First-principles data

With TM, we obtain for Si$_{Sb}$ (site 1 of 3) in GaAl$_5$As$_3$Sb$_3$ (Pmm2) (site fraction 1/6) (remark: doubtful: it includes the strain energy of another functional's geometry) a substitution energy of 0.91 eV. Calculations on Li$_{Mg}$ in MgFeBi$_2$O$_6$ (R3) (site fraction 1/4) with PBEsol (remark: doubtful) yield a substitution energy of 1.55 eV. Calculations on Al substituting for Mg in Mg2Pt (I4/mcm) (1 in 16) with r2SCAN yield a substitution energy of -0.12 eV. With SevenNet-0 (machine-learned potential), we obtain for Co$_{Zn}$ (site 2 of 2) in 4H-ZnS (site fraction 1/16) a substitution energy of 1.63 eV. Calculations on Cd$_{Ga}$ in Zr$_6$CuGa$_2$ (P31m) (site fraction 1/12) with PBEsol yield a substitution energy of 1.42 eV. With HSE06, we obtain for Sr$_{Ba}$ (site 1 of 2) in Ba$_3$W$_2$O$_9$ (R-3m) (site fraction 1/12) a substitution energy of -0.05 eV. With r²SCAN+SOC, we obtain for As substituting for Te in PbCd3Se3Te (Pmm2) (1 in 4) (remark: doubtful: it includes the strain energy of another functional's geometry) a substitution energy of 1.51 eV. With r2SCAN, we obtain for Ag$_{Ir}$ in Mg$_2$Ir$_2$Si (C2/m) (site fraction 1/12) a substitution energy of 2.06 eV. With HSE06, we obtain for Mn$_{Nb}$ in NbAu$_2$ (P6/mmm) (site fraction 1/9) (remark: doubtful) a substitution energy of 0.17 eV. Calculations on Sn$_{Al}$ in Pt$_3$Al (Pm-3m) (site fraction 1/8) with PBEsol yield a substitution energy of 1.24 eV. Calculations on Cu substituting for Pt in La6Ir2PtNi (R3) (1 in 4) with PBEsol yield a substitution energy of 2.07 eV. With optPBE-vdW, we obtain for P$_{Se}$ in Ni$_3$InSnSe$_2$ (R-3m) (site fraction 1/8) a substitution energy of 0.01 eV. With r2SCAN, we obtain for a substitutional Er impurity at the In site (4-fold site) in InTe (I4/mcm) (1 in 16) a substitution energy of -2.53 eV. Calculations on Ge$_{In}$ (site 1 of 4) in In$_4$Al$_3$P$_6$As (R3m) (site fraction 1/12) with HSE06 (remark: doubtful: it includes the strain energy of another functional's geometry) yield a substitution energy of 1.56 eV. Calculations on Cl$_{Te}$ in ordered Cd$_{0.75}$Zn$_{0.25}$Se$_{0.75}$Te$_{0.25}$ (R3m) (site fraction 1/4) with PET-MAD-S 1.6 (machine-learned potential) yield a substitution energy of -0.49 eV. Calculations on Sn$_{Bi}$ (site 4 of 4) in Bi$_8$Te$_3$ (C2/m) (site fraction 1/24) with OFR2 (remark: doubtful: it includes the strain energy of another functional's geometry) yield a substitution energy of 0.42 eV. With SevenNet-0 (machine-learned potential), we obtain for Ge$_{Si}$ in Zn$_2$SiO$_4$-V (Imma) (site fraction 1/4) a substitution energy of 3.05 eV. With PBEsol, we obtain for Bi$_{Te}$ (6-fold site) in CsYZnTe$_3$ (Cmcm) (site fraction 1/18) a substitution energy of 2.10 eV. Calculations on Ni$_{Ge}$ in Hf$_2$Ge (I4/mcm) (site fraction 1/8) with PET-OMat-S (machine-learned potential) yield a substitution energy of 1.23 eV. With r2SCAN, we obtain for Nb$_{Ta}$ in Ta$_2$Pd$_9$Te (P4/mmm) (site fraction 1/4) a substitution energy of 0.21 eV. Calculations on Sb substituting for Te in Cd3HgTe4 (I-42m) (1 in 16) with LDA (remark: doubtful: it includes the strain energy of another functional's geometry) yield a substitution energy of 1.34 eV. Calculations on N$_{Ge}$ in GeSi$_5$ (Pmn2$_1$) (site fraction 1/4) with MACE-MPA-0 (machine-learned potential) yield a substitution energy of 0.61 eV. With PET-OMAD-S (machine-learned potential), we obtain for Bi$_{Ta}$ in TaPd (P4/nmm) (site fraction 1/16) a substitution energy of 1.49 eV. With LDA, we obtain for Bi substituting for As (site 2 of 3) in Ga8PAs5Sb2 (Pmm2) (1 in 10) (remark: doubtful: it includes the strain energy of another functional's geometry) a substitution energy of 0.96 eV.